DFT results

Crystal, Space group, Method, DOS(E_F) [per eV per atom]
Ba4Nb3O12, P63mc, r2SCAN meta-GGA, 0.34